DFT results

Compound & System & Method & Remark & Result \\
\hline
second transition state in the aqueous cleavage of the Si-C bond of SiF3-CH2NH2 (a cluster model of a low-k film, as made or after a plasma) by water & 3 further explicit waters, in pure water, associative path; at this point: Si-O forms & ωB97M-V/SMD//B3LYP-D4 & - & Wiberg bond order between the central Si and the leaving C 0.68; IAO net charge q(Si) of the central atom 1.88 e; q_IAO(leaving C) -0.56 e; Wiberg bond index of the forming Si–O bond 0.17 \\
the gas-phase abstraction Sc(N(CH3)2)3 + H → Sc(CH3NCH2)(N(CH3)2)2 + H2 & - & transition-state theory with Eckart tunneling on ωB97M-V//ωB97X-D3(BJ) & not checked against measurements; in ωB97M-V at 300 °C it's limited by collisions, so only an upper bound; overstated, as the saddle lies below the reactants & common logarithm of the limiting high-pressure reaction probability per collision at 100 °C 0.0; common logarithm of the limiting high-pressure reaction probability per collision at 200 °C -0.1; common logarithm of the limiting high-pressure reaction probability per collision at 300 °C -0.2; common logarithm of the limiting high-pressure reaction probability per collision at 400 °C -0.4 \\
As on Ga's site with added H near the interface of Al2O3 on cation-terminated In0.5Ga0.5As(001) & 0.6 Å beneath interface 1 in In0.5Ga0.5As, upper cation-terminated (001) In0.5Ga0.5As–Al2O3 interface & r²SCAN & one site in one model; the passivant doesn't stay bonded at the defect; this method missed its lab check & bond length O-H (q = +1) 0.974 Å; O-H stretch harmonic vibrational frequency in the +1 charge state 3502 1/cm; anharmonic O-H stretch wavenumber, charge state +1 3225 1/cm; harmonic O–²H stretching frequency, charge state +1 2550 1/cm; O-D local vibrational mode (LVM) frequency with anharmonic correction, charge state +1 2403 1/cm \\
amorphous indium-gallium oxide (1:1 In:Ga) & O atom (bonded to 3 In and 1 Ga; 2.92 Å from the defect) at interstitial H (charge -1; as H on metal; nearest metals Ga at 1.8 Å, In at 2.1 Å, In at 2.3 Å, In at 3.0 Å and Ga at 3.3 Å) & HSE06 on r2SCAN geometries & such values missed their lab check; a learned potential made the glass; usually not the lowest form at this charge & C_Q(¹⁷O) 2.15 MHz \\